When a Li2Pt(21-30) slab (P6/mmm) is calculated with r²SCAN, the work function is 3.18 eV.
When a VCo(111) slab (Pm-3m) is calculated with r²SCAN, the work function is 3.62 eV.
We ran r²SCAN on a (211)-oriented surface of CaB4 (calcium tetraboride) (P4/mbm) and found that its work function is 4.01 eV.
When the (201) surface of Nb3B2 (P4/mbm) is calculated with r²SCAN, the work function is 4.20 eV. Experiment gives Nb3B2 (P4/mbm) a work function of 3.3 eV (thermionic emission).
We ran r²SCAN on the (131) surface of FeBeB (Cmcm) and found that its work function is 4.69 eV.
When the (10-12) surface of YGa2 (P6/mmm) is calculated with r²SCAN, the work function is 3.54 eV.
We ran r²SCAN on a WFe2(001) slab (I4/mmm) and found that its work function is 3.74 eV.
When a Fe13Ge2(100) slab (P-1) is calculated with r²SCAN, the work function is 4.33 eV.